DFT results

compound; space group; method; result
CoSc2Si3; Cm; DFT (r2SCAN); "real dielectric function ε1(633 nm) -0.56; imaginary part of the dielectric function at 633 nm 23"
K3PaGe2Te6; C2/m; r²SCAN+rVV10 shifted to the HSE06 gap; "refractive index along c* at a wavelength of 589 nm 2.85; na(589 nm) 4.08; refractive index at 589 nm for light polarized along b 4.08"
MnSr2Ge2O7; P-42_1m; r²SCAN+U; electron band mass 0.43 m_0
ZrTi2Ni2Pd2As4; Pm; DFT (r2SCAN); "EFG Vzz (Zr) -4.99 ×10²¹ V/m²; quadrupole asymmetry parameter for zirconium 0.76; magnitude of the Zr quadrupole coupling constant 21.2 MHz; maximum zirconium nuclear quadrupole resonance (NQR) frequency 5.84 MHz"
ZnBaP2O7; P-1; DFT (r2SCAN); heat of formation -2.62 eV atom⁻¹
ZnY3N; Pm-3m; DFT (r2SCAN); "Bader partial charge averaged over Y sites 1.48 e; Bader partial charge averaged over Zn sites -2.36 e; Bader partial charge averaged over N sites -2.09 e"
ReTb2B6; Pbam; DFT (r2SCAN); "imaginary part of the dielectric constant due to interband transitions at 0.5 eV 21; imaginary part of the dielectric constant due to interband transitions at 0.75 eV 24; imaginary part of the dielectric constant due to interband transitions at 1 eV 20; imaginary part of the dielectric constant due to interband transitions at 1.25 eV 16; imaginary part of the dielectric constant due to interband transitions at 1.5 eV 12; imaginary part of the dielectric constant due to interband transitions at 2 eV 12"
C16H13BrN2O3; Cc; r²SCAN+rVV10; "mean Bader basin volume V_Bader of C 10.2 Å³; mean Bader basin volume V_Bader of H 5.6 Å³; mean Bader basin volume V_Bader of O 16.3 Å³; mean Bader basin volume V_Bader of N 12.2 Å³; mean Bader basin volume V_Bader of Br 36.2 Å³"
hexagonal Hg2NBr; -; DFT (r2SCAN); r2SCAN band gap before spin-orbit correction 1.35 eV
Ag7Sb; Fm-3m; DFT (r2SCAN); D(EF) 0.22 per eV per atom
Bi2Cd; Pnnm; r²SCAN+rVV10; "real dielectric function ε1(633 nm) -12; imaginary part of the dielectric function at 633 nm 23"
Er2Ba3O5F2; I4/mmm; r²SCAN shifted to the HSE06 gap; "n(E ⊥ c) at 589 nm 1.86; refractive index for 589 nm light polarised parallel to the c-axis 1.84"
PuFr2O4; I4/mmm; DFT (r2SCAN); electron effective mass in the ab plane 2.4 m_0
Au2Pt2La7; Imm2; DFT (r2SCAN); Fermi-level density of states g(EF) in the presence of SOC 0.94 per eV per atom
RuFrCl6; R-3m; r²SCAN+rVV10; "basal-plane hole effective mass 2.7 m_0; mh* (∥ c) 2.0 m_0"
EuInF6; Fm-3m; DFT (r2SCAN); "occupation n_5d per Eu atom 0.9; normalized first moment of the occupied Eu 5d projected density of states about the VBM -2.96 eV; occupation n_4f per Eu atom 6.1; normalized first moment of the occupied Eu 4f projected density of states about the VBM -0.63 eV; occupation n_5s per In atom 0.4; normalized first moment of the occupied In 5s projected density of states about the VBM -5.39 eV"
TlRbSe; P3m1; r²SCAN+rVV10; "electron effective mass in the ab plane 0.35 m_0; electron effective mass along [001] 0.45 m_0"
UMgRa2O6; Fm-3m; DFT (r2SCAN); volume 15.4 A^3/atom
AuLaAsO; P4/nmm; DFT (r2SCAN); "real dielectric function ε1(633 nm) 7.1; imaginary part of the dielectric function at 633 nm 0.75"
ScCeRbCl6; C2/c; r²SCAN+U; electron band mass 33.00 m_0
Zn6Ti3Mg; P2_1/m; DFT (r2SCAN); "smallest zinc–zinc separation d_min 2.63 angstrom; shortest Ti–Zn bond length 2.70 angstrom; shortest Mg–Zn bond length 2.71 angstrom"
Pr4As3; I-43d; r²SCAN+rVV10; "EFG Vzz (As) 5.92 ×10²¹ V/m²; quadrupole asymmetry parameter for arsenic 0.00; magnitude of the As quadrupole coupling constant 44.5 MHz; maximum arsenic nuclear quadrupole resonance (NQR) frequency 22.3 MHz"
ScCeO2Se; P4mm; DFT (r2SCAN); "Bader partial charge averaged over Ce sites 2.01 e; Bader partial charge averaged over Sc sites 2.03 e; Bader partial charge averaged over O sites -1.36 e; Bader partial charge averaged over Se sites -1.31 e"
Pd2SrSbAs; I4/mmm; DFT (r2SCAN); "imaginary part of the dielectric constant due to interband transitions at 3 eV 8.3; imaginary part of the dielectric constant due to interband transitions at 5 eV 6.4"